crystal	system	theory	remark	result
Mo(110) with one threefold-site O atom per two top-layer Mo atoms (2×1 periodicity)	surface O atom (bonded to 3 Mo, and to Ti of the adsorbate; 0.1 Å above the adsorbate-free surface's top heavy atom; one of 2 alike) beside intact adsorbed TiCl4, coverage 0.89 per nm²	r2SCAN ΔSCF on r2SCAN+rVV10 geometries	its lab check passed, but had no case like this; partly dissociated, with a bond stretched by over 18%; at best metastable, as a reacted form is lower	O 1s BE (vs. EF, one-point calibration to experiment) 530.64 eV
amorphous SiO2 surface with Si-CH3 species at an areal density of 4.1 nm⁻²	O atom (in O4Ru; bonded to Ru; one of 2 alike) of reacted RuO4 (turned into CH3O4Ru (with CH3 from the slab, on Si)), coverage 0.69 per nm²	HSE06 ΔSCF on r2SCAN+rVV10 geometries	its lab check passed, but had no case like this; one small patch, and a learned potential made the glass; other products may be lower; less sure, as electrons probably drifted into a level that the hole pulls down	O 1s core-level binding energy (CLBE, from the surface's pre-adsorption vacuum level, aligned to one measured peak) 537.13 eV; ΔBE(O 1s) vs. the substrate peak -0.14 eV
fluorinated wurtzite ZnO(10-10), with 11.9 F per nm²	O atom (in ClMoO2; bonded to Mo, and to Zn of the surface) of reacted MoO2Cl2 (split into ClMoO2 (on F, O and Zn) and Cl (on Zn)), coverage 0.75 per nm²	HSE06 ΔSCF on r2SCAN+rVV10 geometries	its lab check passed, but had no case like this; the surface is metastable, as it has a lower form; other products may be lower; less sure, as electrons probably drifted into a level that the hole pulls down	O 1s core-level binding energy (CLBE, from the surface's pre-adsorption vacuum level, aligned to one measured peak) 538.01 eV; ΔBE(O 1s) vs. the substrate peak 0.76 eV
clean m-ZrO2(-111)	O atom (in CHO2; bonded to C, and to Zr of the surface; one of 2 alike) of reacted HCOOH (split into CHO2 (on Zr) and H (on O)), coverage 0.75 per nm²	HSE06 ΔSCF on r2SCAN+rVV10 geometries	its lab check passed, but had no case like this; other products may be lower	O 1s core-level binding energy (CLBE, from the surface's pre-adsorption vacuum level, aligned to one measured peak) 537.43 eV; ΔBE(O 1s) vs. the substrate peak 2.25 eV
clean m-HfO2(-111)	surface O atom (bonded to 2 Hf, and to W of the adsorbate; level with the adsorbate-free surface's top heavy atom) beside intact adsorbed WF6, coverage 0.76 per nm²	HSE06 ΔSCF on r2SCAN+rVV10 geometries	its lab check passed, but had no case like this; at best metastable, as a reacted form is lower	O 1s core-level binding energy (CLBE, from the surface's pre-adsorption vacuum level, aligned to one measured peak) 536.80 eV; ΔBE(O 1s) vs. the substrate peak 1.31 eV
bare NiSi(010), in the setting Pnma, whose b is the shortest axis	O atom (in OH; bonded to H, and to Si of the surface; accepting an H bond from O) of reacted H2O2 (split into 2 × OH (on Si)), coverage 0.89 per nm²	PBEsol ΔSCF on r2SCAN+rVV10 geometries	its lab check passed, but had no case like this; the thin slab distorts; the surface is metastable, as it has a lower form; other products may be lower	O 1s BE (vs. EF, one-point calibration to experiment) 532.08 eV
amorphous Al2O3 with 7.2 OH groups/nm²	surface O atom (bonded to Mo of the adsorbate; 2.0 Å above the adsorbate-free surface's top heavy atom) beside reacted MoF6 (split into F5MoO (with O from the slab, with no bond to the surface) and F (on Al)), coverage 0.90 per nm²	PBEsol ΔSCF on r2SCAN+rVV10 geometries	its lab check passed, but had no case like this; one small patch, and a learned potential made the glass; the surface is metastable, as it has a lower form; includes a rearrangement of the slab; other products may be lower; less sure, as electrons probably drifted into a level that the hole pulls down	O 1s core-level binding energy (CLBE, from the surface's pre-adsorption vacuum level, aligned to one measured peak) 537.32 eV; ΔBE(O 1s) vs. the substrate peak 1.27 eV
hydroxylated anatase TiO2(001) surface (4.7 terminal OH/nm²)	surface O atom (bonded to H and Ti, and to Ti of the adsorbate; 0.4 Å above the adsorbate-free surface's top heavy atom) beside the adsorbed product of the step O-H* + TiCl4 → O-TiCl3* + HCl, coverage 0.78 per nm²	HSE06 ΔSCF on r2SCAN+rVV10 geometries	its lab check passed, but had no case like this; the real surface's full reconstruction is left out; the product may have lower forms	O 1s core-level binding energy (CLBE, from the surface's pre-adsorption vacuum level, aligned to one measured peak) 537.73 eV; ΔBE(O 1s) vs. the substrate peak 1.97 eV